Calculated properties

Crystal	Space group	System	Theory	Remark	Result
α-Al2O3	R-3c	La on Al's site next to Y on Al's site, charge +1, spin 1/2, about C1 symmetry, nucleus: Y with 10 O at 2.02 to 3.06 Å, part of the defect, 2.51 Å from the atom with the most spin	HSE	the isotropic part lacks core polarization	⁸⁹Y hyperfine A-tensor eigenvalue of smallest magnitude 7.00 MHz; intermediate-magnitude principal value of the ⁸⁹Y hyperfine tensor 7.82 MHz; largest-magnitude principal value of the ⁸⁹Y hyperfine tensor 8.04 MHz
gaseous Co(CO)2(NO)(PMe3)	-	name: dicarbonyl(nitrosyl)(trimethylphosphine)cobalt	PBE0-D3(BJ)//ωB97X-D3(BJ)	not checked against measurements	vertical IE 7.34 eV; adiabatic ionisation potential (AIP) 6.90 eV; adiabatic electron affinity 0.56 eV; vertical detachment energy of the anion 1.27 eV